First-principles data

DD-PBE0 on HSE06 geometries gives Cu on Ti's site in rutile TiO2 (space group P42/mnm) (charge -2, spin 1/2, about C2h symmetry, nucleus: Cu with 6 O at 1.97 to 2.10 Å, part of the defect and with the most spin) (remark: transition-metal guests' couplings missed their lab check; the orbital term is left out, and may be large) a ⁶³Cu anisotropic hyperfine constant b (A∥ = a + 2b) of 260 MHz.
r2SCAN on HSE06 geometries gives copper at the silicon position in α-quartz SiO$_2$ (charge -1, spin 1, about C2 symmetry, nucleus: Cu with 4 O at 1.81 to 1.82 Å, part of the defect and with the most spin) (remark: transition-metal guests' couplings missed their lab check; the orbital term is left out, and may be large) a ⁶³Cu anisotropic hyperfine constant b (A∥ = a + 2b) of 42.0 MHz.
PBEsol on HSE06 geometries predicts that Cu on C's site in C (space group Fd-3m) (charge -1, spin 1, about C2v symmetry, nucleus: Cu with 8 C at 1.76 to 2.49 Å, part of the defect and with the most spin) (remark: transition-metal guests' couplings missed their lab check; the orbital term is left out, and may be large) has a ⁶³Cu anisotropic hyperfine constant b (A∥ = a + 2b) of -53.6 MHz.
HSE06 predicts that copper at the silicon position in zinc-blende SiGe (an ordered alloy, charge 0, spin 1/2, about Cs symmetry, nucleus: Cu with 4 Ge at 2.33 to 2.39 Å, part of the defect, 2.39 Å from the atom with the most spin) (remark: transition-metal guests' couplings missed their lab check; not the lowest state that a search found; not HSE06's ground state; probably depends on the cell's size; a mean over unlike nuclei or directions; sensitive to the k-mesh; rough, as it's sensitive to the k-mesh; the orbital term is left out, and may be large) has a ⁶³Cu anisotropic hyperfine constant b (A∥ = a + 2b) of 52.3 MHz.
HSE06 gives copper at the gallium position in beta-Ga$_2$O$_3$ (charge +1, spin 3/2, on the Ga site with 6 O at a mean 2.00 Å, about Cs symmetry, nucleus: Cu with 6 O at 1.94 to 2.03 Å, part of the defect and with the most spin) (remark: transition-metal guests' couplings missed their lab check; the orbital term is left out, and may be large) a ⁶³Cu anisotropic hyperfine constant b (A∥ = a + 2b) of -9.81 MHz.
PBEsol on HSE06 geometries predicts that copper on a lattice site in Si (charge +1, spin 1, about C3v symmetry, nucleus: Cu with 4 Si at 2.35 to 2.42 Å, part of the defect and with the most spin) (remark: transition-metal guests' couplings missed their lab check; the ground state is unsure; the orbital term is left out, and may be large) has a ⁶³Cu anisotropic hyperfine constant b (A∥ = a + 2b) of -24.3 MHz.
PBEsol on HSE06 geometries predicts that Cu on Zn's site next to N on O's site in wurtzite ZnO (space group P63mc) (charge +2, spin 1, about Cs symmetry, nucleus: Cu with 2 O at 1.85 Å and 1 N at 1.87 Å, part of the defect, 1.87 Å from the atom with the most spin) (remark: transition-metal guests' couplings missed their lab check; the orbital term is left out, and may be large) has a ⁶³Cu anisotropic hyperfine constant b (A∥ = a + 2b) of -81.3 MHz.